Simulation summary

Task: estimate the rev-vdW-DF2 on r²SCAN+rVV10 geometries result for the reaction P-O + H2O → P-OH + H-O of one molecule with one P-O bond in borophosphosilicate glass with three B and two P to 14 Si (modelled as Si28B6P4O75) (mean over 3 typical bonds) (remark: the same calculation in r2SCAN+rVV10 missed its lab check on reaction energies; the glass is a bond-switching model).
Answer: Δ_rE relative to the infinitely separated molecule and glass, negative if exoergic -0.34 eV

Task: estimate the rev-vdW-DF2 result for Ti(N(CH3)2)4 adsorbed on Si-terminated C54-TiSi2(111) precovered with 17.6 Ti per nm² (1.82 nm² cell) (remark: the program warned about an electronic state).
Answer: shortest Ti(adsorbate)–Ti(surface) bond length 2.91 angstrom, closest C(ads)–Ti(surf) contact 2.48 angstrom, closest H(ads)–Ti(surf) contact 2.10 angstrom, closest N(ads)–Ti(surf) contact 2.10 angstrom, r(C–H) within the adsorbate 1.15 angstrom and maximum Ti-N bond length within the adsorbate 2.13 angstrom

Task: estimate the r²SCAN with HSE06 band edges result for P on O's site in ferroelectric LiNbO3 (space group R3c) (in the growth that favours it most, with chemical potentials relative to the elements of -0.66 eV for P and -3.46 eV for O) (remark: an unsure finite-size correction; not checked against measurements).
Answer: defect formation energy at the valence band maximum (q = +5) -13.88 eV

Task: estimate the PBEsol on r²SCAN+rVV10 geometries result for niobium substituting for titanium at the 180-degree domain wall on (100) in tetragonal PbTiO3 (pseudomorphic to SrTiO3, q = +1, defect coordinates (0.5, 0.5, 0.5) referred to the non-polar parent structure, defect coverage of one per 145 Å² of wall) (remark: not checked against measurements; uncorrected for its images' field, which can attract the wall).
Answer: defect binding energy at the domain wall, where positive values favour binding 0.031 eV and unsigned energy difference of the defect between the two domains 0.001 eV

Q: What does r2SCAN give for the H_i–N_i complex in aluminum nitride (Cs geometry, charge q = -2)?
A: The H–Al separation averaged over 2 neighbours of the defect's hydrogen atom (72-site supercell, single-k-point sampling) is 1.755 angstrom, the N–N bond length at the defect (72-site supercell, single k-point) is 1.546 angstrom and the total magnetic moment (spin contribution) is 0 Bohr magnetons.

Task: estimate the detailed balance with unit sticking on RPBE//rev-vdW-DF2 result for CH3NCH2 adsorbed on Si-terminated MnP-type RhSi(011) (axes b < a < c) (remark: the same calculation in rev-vdW-DF2 missed its lab check on binding energies).
Answer: common logarithm of the desorption rate coefficient k_des in s⁻¹ at 200 °C 9.7, common logarithm of the desorption rate coefficient k_des in s⁻¹ at 300 °C 10.8 and common logarithm of the desorption rate coefficient k_des in s⁻¹ at 400 °C 11.6

Q: What does r2SCAN give for Cu at the Σ5 (310)[001] symmetric tilt grain boundary in fcc Rh (one solute atom per 0.91 nm²) (remark: not checked against measurements)?
A: The surface segregation energy from a substitutional site in bulk Rh, solute at its most stable site on either fracture surface (negative if bound) is -0.75 eV.

Q: What does r²SCAN ΔSCF on r²SCAN+rVV10 geometries give for a C atom (in C8H12Ir; bonded to H, 2 C and Ir; one of 4 alike) of the adsorbed product of the step O-H* + Ir(EtCp)(cod) → O-Ir(cod)* + EtCpH (cod = 1,5-cyclooctadiene) on α-cristobalite SiO2(101) with 4.9 single silanols per nm² (coverage 0.61 per nm²) (remark: its lab check passed, but had no case like this; the product may have lower forms)?
A: The C 1s BE (vs. E_vac of the adsorbate-free surface, one-point calibration to experiment) is 289.95 eV.

Task: estimate the r²SCAN+rVV10 result for an O vacancy near the interface of SiO2 on the (0001) and (000-1) faces of 4H-SiC (3.1 Å into the amorphous SiO2 from interface 1, the Si face, (0001), of 4H-SiC against SiO2, total charge 0, reaction: Si-Si + H2O → Si-OH + H-Si) (remark: one path at one site in one model; a route with other bond changes is lower; more than one step, with one saddle converged; not checked against measurements).
Answer: energy at the top of the minimum-energy path relative to the unreacted neutral site and isolated H2O 2.62 eV

Task: estimate the r2SCAN result for the Mn_i defect in indium gallium zinc oxide (space group R3m, No. 160) (remark: the guest may have taken a host atom's site; this charge state isn't settled).
Answer: Bader charge of the Mn atom in charge state +5 2.01 e

Q: What does r²SCAN with HSE06 band edges give for the Cd_Bi defect in orthorhombic strontium bismuth tantalate (space group Cmc21, No. 36) (chemical potentials referenced to the elemental phases) (remark: not checked against measurements)?
A: The defect formation enthalpy with the Fermi energy at midgap is 1.08 eV and the thermodynamically stable charge state at E_F = E_VBM + E_g/2 is -1 e.

Q: What does r2SCAN give for the W_Nb defect in Nb4N3 (space group I4/mmm, No. 139) (lowest-energy inequivalent site)?
A: The W Bader charge is 0.91 e, the μ(W) is 0.0 Bohr magnetons, the Ω_rel is -2.1 Å^3 and the minimum W-N distance is 2.11 angstrom.

Q: What does LAK give for F on O's site in a stack of monoclinic HfO2(010) between TiN(001) electrodes (4.4 Å from the electrode's outer plane at interface 1, in the monoclinic HfO2, at a site bonded to 3 Hf, 9.4×10¹³ per cm²) (remark: one site in one model; includes another atom's leaving its site; includes a wider rearrangement of the stack; another form of the defect shifts it differently; only its sign was checked against measurements)?
A: The electron barrier shift (positive for an increase in effective work function) is 0.12 eV.

Q: What does rev-vdW-DF2 give for the reaction Mo(CH3NCH2)(N(CH3)2)* → Mo(N(CH3)2)* + CH3NCH2* on Mo(111) (remark: this method puts whole depositions too far uphill)?
A: The energy of reaction with all species adsorbed separately is -0.05 eV.

Task: estimate the transition-state theory on rev-vdW-DF2//r²SCAN+rVV10 result for the reaction N-H* + HfCl4 → N-HfCl3* + HCl on Si3N4 (amorphous, 4.3 F and 4.3 NH per nm² of surface) (1.16 nm² surface unit cell, gas-phase pressure of 10 Pa) (remark: not checked against measurements; its edge-sharing tetrahedra may be unusually reactive; one patch of a glass that a learned potential made; the slab has a lower form; with estimated vibrations).
Answer: activation energy from the local Arrhenius slope for gaseous product desorption at 250 °C 0.28 eV and log10 of the desorption rate constant of the gaseous product in s⁻¹ at 250 °C 12.1

Q: What does r²SCAN-D4//PBE0-D3(BJ) give for the gas-phase reaction PtCp2 + H2O → PtCp(OH) + CpH (remark: not checked against measurements)?
A: The enthalpy of reaction at 298 K is 99.5 kJ mol⁻¹.

Task: estimate the r²SCAN+rVV10 result for the band of the skeletal bend at C bonded to C and three F (mixed with the skeletal bend at C bonded to C and two O; the highest in wavenumber of 4 such; one mode per cell) at the reacting site after the step OH* + CF3COOH → O2CCF3* + H2O on hydroxylated monoclinic HfO2(-111), with 2.3 terminal OH and 2.3 bridging OH per nm² (1.3 nm² cell) (remark: not checked against measurements; the product may have lower forms).
Answer: IR intensity per cell from the dynamic dipole normal to the surface 33 km/mol

Task: estimate the scalar-relativistic LDA result for the H–Mn pair (neutral atoms, isolated) (zero of energy at infinitely separated atoms, lowest electronic state obtained) (remark: not checked against measurements).
Answer: interaction energy at a separation of 0.25 Å 391.4 eV, interaction energy at a separation of 0.3 Å 260.4 eV, interaction energy at a separation of 0.35 Å 177.5 eV, interaction energy at a separation of 0.4 Å 123.7 eV, interaction energy at a separation of 0.45 Å 87.97 eV and interaction energy at a separation of 0.5 Å 63.68 eV

Task: estimate the r²SCAN+rVV10 result for MoO2Cl2 adsorbed on a full inhibitor layer of butyl(dimethylamino)dimethylsilane (bound by SiMe2(nBu)(NMe2) + H* → SiC6H15* + C2H7N; 2.7 per nm²), less one molecule per cell, on a-Al2O3 (7.2 OH/nm²) (surface cell area 1.11 nm²) (remark: one patch of a glass that a learned potential made; the reference layer relaxed to a lower form; the slab has a lower form).
Answer: d(O_ads–H_surf), shortest 2.06 angstrom, d(Mo_ads–O_surf), shortest 2.17 angstrom, precursor Mo height above the top non-hydrogen atom of the undisturbed layer -1.5 angstrom and total Bader charge of the adsorbed molecule -0.14 e

Q: What does RPBE//r²SCAN+rVV10 give for the reaction 1/2 Cl2(g) → Cl(surface) on (2×2) phase of oxygen on Ru(0001) (0.25 monolayer, threefold hcp sites) after chlorine adsorption to a coverage of 4.0 atoms nm⁻² (1.01 nm² supercell) (remark: r2SCAN+rVV10 missed its lab check; a rebuilt layer, which a real surface needn't reach)?
A: The average reaction energy from zero to this coverage is -1.56 eV.

Q: What does PBE0-D3(BJ)//ωB97X-D3(BJ) give for electron-impact ion-pair formation from gas-phase TaFCl2 giving TaFCl⁺ and Cl⁻ (remark: not checked against measurements; a ground state's spin is unsure)?
A: The thermochemical threshold E_th(0 K) is 9.19 eV.

Task: estimate the ωB97X-D3(BJ) result for the O-atom transfer RhCl(PF3)(g) + N2O(g) → RhOCl(PF3)(g) + N2(g).
Answer: entropy change of the reaction at 298 K and 1 bar 7.3 J/(mol K) and ZPE contribution to the enthalpy of reaction -7.5 kJ mol⁻¹

Q: What does r2SCAN give for a Zn atom (bonded to 4 O; 3.83 Å from the defect) at an O vacancy (charge 0; the missing O was bonded to 2 In and 1 Ga; nearest metals Ga at 1.6 Å, In at 1.7 Å, In at 2.2 Å, Zn at 3.8 Å and In at 3.9 Å) in amorphous In-Ga-Zn oxide (In:Ga:Zn = 2:1:1) (remark: such values missed their lab check; a learned potential made the glass)?
A: The electric quadrupole interaction constant C_Q(⁶⁷Zn) is -16.6 MHz and the asymmetry parameter of the nuclear quadrupole interaction is 0.33.

Q: What does r²SCAN+rVV10 give for a shorted capacitor of wurtzite ZnO (0001) between Nb-ended NbN(111) electrodes (8 cation planes thick, rock-salt NbN strained to fit the film, single domain) (remark: not checked against measurements; an interface reacted; carriers spilled into the film in r2SCAN+rVV10, so barriers and fields reflect a pinned band edge, not the interface)?
A: The film-center-to-bulk ratio of out-of-plane polarization is 103 %.